First-principles data

| Crystal | Symmetry | Functional | Remark | Incompressibility [GPa] |
|---|---|---|---|---|
| intermetallic Ti$_2$NbZn$_3$ | P4/mmm, no. 123 | PBEsol | - | 135 |
| silver aluminum sulfide (AgAlS$_2$) | P3m1, no. 156 | HSE06 | - | 82 |
| CNNb$_2$Ru$_2$ | Imma, no. 74 | PBEsol | - | 304 |
| Al$_2$As$_2$Ga$_2$PSb | Pm, no. 6 | PBEsol | - | 68 |
| platinum boride Pt$_3$B$_2$ | R$\bar{3}$c, no. 167 | PBEsol | - | 267 |
| AlC$_2$Fe$_2$MgNi$_4$ | I4/mmm, no. 139 | HSE06 | doubtful: a missing or small moment may come from starting with too little spin, or none | 224 |
| scandium titanium tin nitride ScTiSnN | P6$_3$mc, no. 186 | PBEsol | - | 136 |
| CIn$_6$NP | P$\bar{1}$, no. 2 | PET-MAD-S 1.6 (machine-learned potential) | - | 55 |
| intermetallic Zr$_4$Zn$_3$Al | P4/mmm, no. 123 | PBEsol | - | 112 |
| Sr4Al2Ge2AsP | Pm | MACE-MPA-0 (machine-learned potential) | - | 34 |
| CdSb$_2$Si | I$\bar{4}$2d, no. 122 | SevenNet-l3i5 (machine-learned potential) | - | 41 |
| Ba2Pt | R-3m | PBEsol | - | 15 |
| intermetallic Mn$_2$FePtNi$_4$ | Cmmm, no. 65 | PBEsol | doubtful: it relaxed to a cell whose proportions differ from the given one's by over 8% | 178 |
| iridium indium bismuth oxide IrIn$_2$BiO$_8$ | Cmmm, no. 65 | MACE-MPA-0 (machine-learned potential) | not the ground state | 136 |
| LuHOSe | P21/m | MACE-MPA-0+D3(BJ) (machine-learned potential) | - | 65 |
| Nb2WS5Se | Cm | rVV10 | - | 52 |